DFT results

Crystal  System  Functional  Remark  Molybdenum 3d5/2 electron binding energy below the Fermi level after calibration against a single experimental peak [eV]  Molybdenum 3d5/2 core-electron binding energy shift (ΔCEBE) from the same level in the substrate [eV]
bare Mo(110) surface  surface Mo atom (bonded to 10 Mo, and to N of the adsorbate; 0.2 Å above the adsorbate-free surface's top heavy atom; one of 3 alike) beside intact adsorbed ZrCp(NMe2)3, coverage 0.89 per nm²  RPBE ΔSCF on r2SCAN+rVV10 geometries  its lab check passed, but had no case like this  227.83  -0.06